DFT results

- bare Ru(0001), N atom (bonded to 2 C and Ta) of intact adsorbed Ta(NtBu)(NEt2)3, coverage 0.63 per nm²: r2SCAN ΔSCF on r2SCAN+rVV10 geometries (remark: its lab check passed, but had no case like this) N 1s core-level binding energy (CLBE, Fermi-level reference, aligned to one measured peak) 397.70 eV
- hydroxylated m-HfO$_{2}$(001) slab with 7.6 bridge-bonded OH per nm² of surface, N atom (in C7H11HfN; bonded to 2 C and Hf, and to Hf of the surface) of the adsorbed product of the step O-H* + O-Hf(C5H5)(NMe2)2* → (O)2Hf(C5H5)(NMe2)* + HNMe2 (earlier: HfCp(NMe2)3 binds at O-H and loses NMe2 as HNMe2), 0.95 nm⁻² coverage: r2SCAN ΔSCF on r2SCAN+rVV10 geometries (remark: its lab check passed, but had no case like this; the product may have lower forms) N 1s core ionization energy (relative to the vacuum level of the surface with no adsorbate, calibrated using one experimental peak) 402.96 eV
- clean (10$\bar{1}$0) surface of AlN, surface N atom (bonded to 3 Al, and to Cl of the adsorbate; level with the adsorbate-free surface's top heavy atom) beside reacted Cl2 (split into Cl (on Al) and Cl (on N)), 1.08 nm⁻² coverage: HSE06 ΔSCF on r2SCAN+rVV10 geometries (remark: its lab check passed, but had no case like this; other products may be lower; less sure, as electrons probably drifted into a level that the hole pulls down) N 1s core ionization energy (relative to the vacuum level of the surface with no adsorbate, calibrated using one experimental peak) 403.56 eV, N 1s BE shift from the substrate signal 2.44 eV
- β-Si$_{3}$N$_{4}$(0001) (6.0 NH$_{2}$/nm², 6.0 NH/nm²), N atom (in a molecule with no bond to the surface; bonded to N and C) of intact adsorbed benzotriazole, 0.67 nm⁻² coverage: r2SCAN ΔSCF on r2SCAN+rVV10 geometries (remark: its lab check passed, but had no case like this; less sure, as electrons probably drifted into a level that the hole pulls down) N 1s core ionization energy (relative to the vacuum level of the surface with no adsorbate, calibrated using one experimental peak) 403.50 eV, N 1s BE shift from the substrate signal 3.08 eV, final-state contribution to the N 1s core-level shift relative to the substrate peak 0.71 eV
- clean (100) surface of TiN, surface N atom (bonded to 5 Ti, and to B of the adsorbate; level with the adsorbate-free surface's top heavy atom) beside intact adsorbed BH3, 0.86 nm⁻² coverage: r2SCAN ΔSCF on r2SCAN+rVV10 geometries (remark: its lab check passed, but had no case like this) N 1s core-level binding energy (CLBE, Fermi-level reference, aligned to one measured peak) 397.48 eV, N 1s BE shift from the substrate signal 0.26 eV, initial-state contribution to the N 1s core-level shift relative to the substrate peak 0.03 eV, final-state contribution to the N 1s core-level shift relative to the substrate peak 0.23 eV
- bare W(110) surface, N atom (bonded to 2 C and Zr) of intact adsorbed ZrCp(NMe2)3, 0.88 nm⁻² coverage: r2SCAN ΔSCF on r2SCAN+rVV10 geometries (remark: its lab check passed, but had no case like this; partly dissociated, with a bond stretched by over 18%; the hole is probably overscreened in this small cell; a charge-transfer final state, so the main line may lie higher) N 1s core-level binding energy (CLBE, Fermi-level reference, aligned to one measured peak) 398.01 eV
- α-cristobalite SiO$_{2}$(101) with a surface NH$_{2}$ density of 4.9 nm⁻², surface N atom (bonded to H and Si, and to Al of the adsorbate; 0.1 Å below the adsorbate-free surface's top heavy atom) beside the adsorbed product of the step N-H* + AlMe2(OiPr) → N-AlMe(OiPr)* + CH4, 0.61 nm⁻² coverage: HSE06 ΔSCF on r2SCAN+rVV10 geometries (remark: its lab check passed, but had no case like this; one of several forms of this termination; the surface is metastable, as it has a lower form; the product may have lower forms) N 1s core ionization energy (relative to the vacuum level of the surface with no adsorbate, calibrated using one experimental peak) 401.59 eV
- TiN(001)/m-HfO$_{2}$(010)/TiN(001) stack, N atom (bonded to 5 Ti at 2.01 to 2.11 Å; 2.2 Å from the defect's centre; 2.0 Å into the electrode from the electrode's outer plane) at a Ti vacancy (4.2 Å into the electrode from the electrode's outer plane) in a stack: PBEsol ΔSCF on r2SCAN geometries (remark: atoms' shifts narrowly missed their lab check; one small model of the interface; the stack has a lower, rebuilt form) N 1s XPS peak position in binding energy (E$_{F}$ = 0, calibrated to one measured peak) 396.85 eV, N 1s core-electron binding energy (CEBE) minus its mean inside the electrode without the defect -0.41 eV, initial-state contribution to the N 1s core-level shift relative to the mean line position inside the electrode without the defect -0.38 eV, final-state shift ΔE$_{final}$(N 1s) from the defect-free electrode-interior average -0.03 eV
- bare Al(111), N atom (bonded to 2 C and Hf, and to Al of the surface; one of 2 alike) of intact adsorbed Hf(NEtMe)4, coverage 0.69 per nm²: RPBE ΔSCF on r2SCAN+rVV10 geometries (remark: its lab check passed, but had no case like this) N 1s core-level binding energy (CLBE, Fermi-level reference, aligned to one measured peak) 398.69 eV
- bare GaN(10-10), N atom (bonded to 2 C and Sn; one of 2 alike) of intact adsorbed Sn(NMe2)4, coverage 1.01 per nm²: r2SCAN ΔSCF on r2SCAN+rVV10 geometries (remark: its lab check passed, but had no case like this) N 1s core ionization energy (relative to the vacuum level of the surface with no adsorbate, calibrated using one experimental peak) 403.02 eV, N 1s BE shift from the substrate signal 1.23 eV, initial-state contribution to the N 1s core-level shift relative to the substrate peak 0.18 eV, final-state contribution to the N 1s core-level shift relative to the substrate peak 1.05 eV
- hydroxylated MgO(111) surface with 13.1 bridging OH groups per nm², N atom (bonded to 2 C and Hf) of intact adsorbed Hf(NMe2)4, 1.09 nm⁻² coverage: HSE06 ΔSCF on r2SCAN+rVV10 geometries (remark: its lab check passed, but had no case like this) N 1s core ionization energy (relative to the vacuum level of the surface with no adsorbate, calibrated using one experimental peak) 400.43 eV
- hydroxylated hexagonal La2O3(0001), with 10.0 OH per nm², N atom (in C6H17HfN2O; bonded to 2 C and Hf; accepting an H bond from O; one of 2 alike) of the adsorbed product of the step O-Hf(NEtMe)3* + H2O → O-Hf(NEtMe)2(OH)* + HNEtMe (earlier: Hf(NEtMe)4 binds at O-H and loses NEtMe as HNEtMe), coverage 0.83 per nm²: PBEsol ΔSCF on r2SCAN+rVV10 geometries (remark: its lab check passed, but had no case like this; one of several forms of this termination; the surface is metastable, as it has a lower form; the product may have lower forms; a little less sure, as it converged slowly) N 1s core ionization energy (relative to the vacuum level of the surface with no adsorbate, calibrated using one experimental peak) 401.10 eV
- Si$_{0.5}$Ge$_{0.5}$(100)-(2×1) with the dangling bond of every dimer atom saturated by one H, N atom (in C6H18N3Ti; bonded to 2 C and Ti; one of 3 alike) of the adsorbed product of the step Si-H* + Ti(NMe2)4 → Si-Ti(NMe2)3* + HNMe2, 0.82 nm⁻² coverage: PBEsol ΔSCF on r2SCAN+rVV10 geometries (remark: its lab check passed, but had no case like this; one random arrangement of the alloy; the product may have lower forms) N 1s core ionization energy (relative to the vacuum level of the surface with no adsorbate, calibrated using one experimental peak) 403.04 eV
- bare Mo(110), N atom (bonded to 2 H and C, and to Mo of the surface) of intact adsorbed MeNH2, coverage 0.89 per nm²: RPBE ΔSCF on r2SCAN+rVV10 geometries (remark: its lab check passed, but had no case like this) N 1s core-level binding energy (CLBE, Fermi-level reference, aligned to one measured peak) 400.01 eV
- hydroxylated m-ZrO$_{2}$($\bar{1}$11) slab with 4.5 bridge-bonded OH per nm² of surface, N atom (in C6H16HfN2; bonded to 2 C and Hf, and to Zr of the surface) of the adsorbed product of the step O-H* + O-Hf(NEtMe)3* → (O)2Hf(NEtMe)2* + HNEtMe (earlier: Hf(NEtMe)4 binds at O-H and loses NEtMe as HNEtMe), 0.75 nm⁻² coverage: PBEsol ΔSCF on r2SCAN+rVV10 geometries (remark: its lab check passed, but had no case like this; the product may have lower forms) N 1s core ionization energy (relative to the vacuum level of the surface with no adsorbate, calibrated using one experimental peak) 402.64 eV
- bare cubic TaN(100), distorted, N atom (bonded to O, and to Ta of the surface) of intact adsorbed NO, coverage 0.65 per nm²: PBEsol ΔSCF on r2SCAN+rVV10 geometries (remark: its lab check passed, but had no case like this; the thin slab distorts; the surface is metastable, as it has a lower form; the slab is probably too thin, so it may be 0.4 eV off; a bond of the surface opens) N 1s core-level binding energy (CLBE, Fermi-level reference, aligned to one measured peak) 397.78 eV, N 1s BE shift from the substrate signal -0.86 eV
- hydroxylated wurtzite ZnO(0001) surface with 5.6 OH per nm² in bridge sites, N atom (in C8H24N4Ta; bonded to 2 C and Ta; N-C 1.45 Å, N-Ta 2.03 Å) of the adsorbed product of the step O-H* + Ta(NMe2)5 → O-Ta(NMe2)4* + HNMe2, 0.92 nm⁻² coverage: r2SCAN ΔSCF on r2SCAN+rVV10 geometries (remark: its lab check passed, but had no case like this; the slab has an unscreened polarization field; the slab's own field lowers the top's lines by roughly 0.2 eV against the substrate's; the product may have lower forms) N 1s core ionization energy (relative to the vacuum level of the surface with no adsorbate, calibrated using one experimental peak) 400.69 eV
- hydroxylated anatase TiO$_{2}$(001) surface (4.7 terminal OH/nm²), N atom (bonded to 2 H and C, and to Ti of the surface) of intact adsorbed aniline, 0.78 nm⁻² coverage: PBEsol ΔSCF on r2SCAN+rVV10 geometries (remark: the real surface's full reconstruction is left out) N 1s core ionization energy (relative to the vacuum level of the surface with no adsorbate, calibrated using one experimental peak) 405.61 eV
- Si(100)-2×1 surface saturated with H–Si–Si–OH dimers, all oriented the same way within a row, N atom (in a molecule with no bond to the surface; bonded to H, C and N; donating an H bond to O) of intact adsorbed 1,2,4-triazole, 0.85 nm⁻² coverage: PBEsol ΔSCF on r2SCAN+rVV10 geometries (remark: the surface is metastable, as it has a lower form) N 1s core ionization energy (relative to the vacuum level of the surface with no adsorbate, calibrated using one experimental peak) 405.94 eV
- OH-terminated amorphous Al$_{2}$O$_{3}$ (7.2 OH nm⁻²), N atom (in C16H41N4Ta; bonded to H, 2 C and Ta) of reacted Ta(NtBu)(NEt2)3 (turned into C16H41N4Ta (with H2 from the slab, on O)), 0.45 nm⁻² coverage: HSE06 ΔSCF on r2SCAN+rVV10 geometries (remark: its lab check passed, but had no case like this; one small patch, and a learned potential made the glass; the surface is metastable, as it has a lower form; other products may be lower) N 1s core ionization energy (relative to the vacuum level of the surface with no adsorbate, calibrated using one experimental peak) 405.03 eV
- orthorhombic Hf0.5Zr0.5O2 between TiN(111) electrodes with 5.6 more O per nm², N atom (bonded to 3 Ti at 1.93 to 2.00 Å and 1 Hf at 2.08 Å; 2.3 Å from the defect's centre; 0.7 Å outside the electrode's outer plane that the polarization points towards) at interstitial F (1.6 Å into the electrode from the electrode's outer plane that the polarization points towards) in a stack: r2SCAN ΔSCF (remark: atoms' shifts narrowly missed their lab check; one small model of the interface; the oxide has a head-to-head domain wall; includes a wider rearrangement of the stack; atoms move off their sites; the defect has rebonded away from its first site) N 1s XPS peak position in binding energy (E$_{F}$ = 0, calibrated to one measured peak) 396.01 eV, N 1s core-electron binding energy (CEBE) minus its mean inside the electrode without the defect -0.96 eV
- pristine CoSi$_{2}$(111) terminated by a complete Si–Co–Si triple layer, N atom (bonded to N and C, and to Si of the surface) of intact adsorbed benzotriazole, 0.91 nm⁻² coverage: r2SCAN ΔSCF on r2SCAN+rVV10 geometries (remark: its lab check passed, but had no case like this) N 1s core-level binding energy (CLBE, Fermi-level reference, aligned to one measured peak) 400.01 eV
- a-SiO$_{2}$ on a-InGaZnO$_{4}$, added N atom (bonded to 1 Ga at 1.87 Å, 2 In at 2.09 to 2.11 Å and 1 Zn at 2.18 Å; 1.3 Å into the amorphous InGaZnO4 from the interface) at an O vacancy with added N (charge -1; 1.3 Å into the amorphous InGaZnO4 from the interface) in a stack: PBEsol ΔSCF on HSE06 geometries (remark: atoms' shifts narrowly missed their lab check; one small model of the interface) N 1s BE vs. amorphous InGaZnO$_{4}$ VBM (calibrated to one measured line) 394.76 eV
- OH-terminated bixbyite In$_{2}$O$_{3}$(111) with a bridging OH density of 3.4 nm⁻², N atom (in C8H24N4Ta; bonded to 2 C and Ta; accepting an H bond from O; one of 2 alike) of the adsorbed product of the step O-H* + Ta(NMe2)5 → O-Ta(NMe2)4* + HNMe2, 0.56 nm⁻² coverage: HSE06 ΔSCF on r2SCAN+rVV10 geometries (remark: its lab check passed, but had no case like this; the product may have lower forms) N 1s core ionization energy (relative to the vacuum level of the surface with no adsorbate, calibrated using one experimental peak) 402.36 eV